Computed values

crystal; space group; case; functional; remark; result; expt.
BaMgAu2Zn; I-4m2; -; PET-OMAD-S (machine-learned potential); -; lowest zone-center optical phonon frequency (negative if imaginary) 65.79 cm-1; -
Br4MnPb; P2/m; two-dimensional structure, 1 layer; r2SCAN+D3(BJ); -; ionization energy 6.78 eV; -
V2CoNi3; C2; -; MACE-MPA-0 (machine-learned potential); -; "isotropic aggregate VS 3.137 km s⁻¹; elastic-constant Debye temperature TD 464.1 K"; -
ZrPdIn5; P4/mmm; -; DFT-PBEsol; -; bulk modulus B 86 GPa; -
Bi3SbSc2Te9; P1; neutral vacant Bi site (VBi) (site 1 of 3), 30-atom cell, from the pure elements; optB86b-vdW; doubtful: it includes the strain energy of another functional's geometry; energy of formation 1.98 eV; -
InBiS; C2/m; -; r2SCAN+D3(BJ); -; directional harmonic mean hole mass ⟨1/mh*⟩⁻¹ 0.223 m0; -
GePt8; I4/mmm; -; PET-MAD-S 1.6 (machine-learned potential); -; mean atomic volume 15.3 Å3/atom; -
Cu3Sn; P63/mmc; -; HSEsol; -; N(E) within ~0.4 eV of EF 0.205 states/eV per atom; -
Ga4SiSr2Zn3; P-4m2; neutral vacant Ga site (VGa) (site 1 of 3), 30-atom cell; DFT (LDA); -; N(E) within ~0.4 eV of EF 0.336 states/eV per atom; -
BaNi2Si(100) slab; Pmmn; 10.0 Å film; DFT-r2SCAN; -; "average distance from each atom to its closest neighbor 2.481 angstrom; slab thickness between the outermost nuclei 9.185 angstrom; shortest interatomic distance d_min 2.248 angstrom"; -
CGe2La2Mn2(010) slab; C2/m; 4.1 Å film; DFT-HSE06; -; magnetization M 1.10 Bohr magnetons per atom; -
MgRuCoGe; F-43m; (110) surface, 10.4 Å film; r2SCAN+rVV10; -; surface energy γ 1.98 J m⁻²; -
AlB4Ga3N8; P3m1; Hg dopant on a B site (HgB) (site 1 of 4), 25% Hg; TASK; -; calculated energy gap between occupied and unoccupied states 0.000 eV; -
CaF2; Fm-3m; (311) surface, 4.9 Å film; r2SCAN+D4; -; calculated band-gap energy 6.01 eV; bulk CaF2 (Fm-3m): band gap 12.6 eV
platinum monoboride; -; (11-20) surface slab, about 9 Å thick, with Pd for the outermost Pt; vdW-DF2; -; electron work function 5.08 eV; -
OsSbTe; P21/c; (110) surface, 8.9 Å film; r2SCAN+SOC; doubtful: it includes the strain energy of another functional's geometry; surface energy γ 1.48 J m⁻²; -
Ga2MgPt2Zn2; R-3m; Ni dopant on a Pt site (NiPt), 1 in 8; v2-sregTM; -; N(E) within ~0.4 eV of EF 0.274 states/eV per atom; -
Ca4Ga2Al; R-3m; -; SCAN+rVV10; -; N(E) within ~0.4 eV of EF 0.592 states/eV per atom; -
Cu4Sc3Si4; C2/m; Ge dopant on a Si site (GeSi) (3-fold site), 1 in 12; DFT-HSE06; -; N(E) within ~0.4 eV of EF 0.179 states/eV per atom; -
ReS6TaW; Cm; two-dimensional structure, 3 layers; HSE06+D3(BJ); -; calculated band-gap energy 1.25 eV; -
CaSr5(101) slab; P4/mmm; 13.2 Å film; DFT-r2SCAN; -; N(E) within ~0.2 eV of EF 1.479 states/eV per atom; -
Cd2Pd3Pt; P4/mmm; -; DFT-PBEsol; -; "elastic tensor component C33 210.0 GPa; elastic tensor component C44 88.25 GPa; Poisson's ratio (Hill) 0.347; longitudinal sound velocity vl (polycrystalline) 4.334 km s⁻¹; isotropic aggregate VS 2.095 km s⁻¹; elastic-constant Debye temperature TD 279.2 K"; -
Ba3Ge2O9Si; R-3m; -; DFT-r2SCAN; -; "directional harmonic mean hole mass ⟨1/mh*⟩⁻¹ 2.187 m0; polycrystalline shear modulus in the Voigt-Reuss-Hill approximation 80.50 GPa; Hill-averaged Young's modulus 201.3 GPa; elastic tensor component C11 244.1 GPa; elastic tensor component C12 84.73 GPa; elastic tensor component C13 51.23 GPa"; -
Ag3CuIn4Te8; Cm; -; DFT-PBEsol; -; "N(E) within ~0.4 eV of EF 0.126 states/eV per atom; excess enthalpy over a mechanical mixture of Pmn21 AgInTe2 and Pmn21 CuInTe2 1.173 meV per atom"; -